First-principles data

* monoclinic HfO₂ (space group P2₁/c), Na-for-Hf substitution (Na_{Hf}), total spin moment of 2 μB in the +1 charge state and 1 μB in the 0 charge state: HSE06 (remark: the same atoms are lower as another defect; from an extrapolated curve; such barriers missed their lab check, and real ones can be far lower) electron capture barrier from Marcus theory (initial charge state +1) 2.41 eV